DFT results

According to rev-vdW-DF2 with HSE06 band edges, the Y_{Mg} defect in orthorhombic ordered Mg₀.₅Zn₀.₅O (space group Pmc2₁) (chemically ordered alloy, elemental reservoirs (Δμ_i = 0 for all species)) (remark: not checked against measurements) has a formation energy ΔE_f with the Fermi level at the center of the bandgap of -2.14 eV and a preferred defect charge q with the electron chemical potential at mid-gap of 1 e.

According to rev-vdW-DF2 with HSE06 band edges, C on Al's site in Al2SbAs (space group P-4m2) (an ordered alloy, with the pure elements as reservoirs) (remark: not checked against measurements) has a formation energy ΔE_f with the Fermi level at the center of the bandgap of 4.37 eV and a preferred defect charge q with the electron chemical potential at mid-gap of 1 e.

At the hybrid DFT (HSE06) level, the Nb_{Cd} defect in cubic ordered Mg₀.₇₅Cd₀.₂₅Te (space group P4̄3m) (chemically ordered alloy, elemental reservoirs (Δμ_i = 0 for all species)) (remark: a hybrid suits this metal reservoir poorly; not checked against measurements) shows a formation energy ΔE_f with the Fermi level at the center of the bandgap of 1.88 eV, a preferred defect charge q with the electron chemical potential at mid-gap of 1 e, an energy of formation for net charge +2 with the electron chemical potential at the VBM of 0.30 eV, an energy of formation for net charge +1 with the electron chemical potential at the VBM of 0.50 eV and an energy of formation for net charge 0 with the electron chemical potential at the VBM of 2.35 eV.

At the rev-vdW-DF2 with HSE06 band edges level, the Nb_{Al} defect in luzonite Ga₀.₇₅Al₀.₂₅As (chemically ordered alloy, elemental reservoirs (Δμ_i = 0 for all species)) (remark: not checked against measurements) shows a formation energy ΔE_f with the Fermi level at the center of the bandgap of 2.51 eV and a preferred defect charge q with the electron chemical potential at mid-gap of 0.00 e.